Computed values

formula & system & theory & remark & electron energy E_max at peak ionization cross section [eV] \\
\hline
gaseous CH2FCl & name: chlorofluoromethane & binary-encounter-Bethe (BEB) theory on G0W0 levels//ωB97X-D3(BJ) & not checked against measurements & 84 \\